Simulation summary

We ran DFT (r2SCAN) on Zr2CoNi (space group P2_1/m) (biaxially strained by -1% in the (001) plane) and found that its cell volume per atom is 16.2 Å³/atom.

When LaPtSi (space group I41md) is calculated with hybrid DFT (HSE06), the cell volume per atom is 22.1 Å³/atom.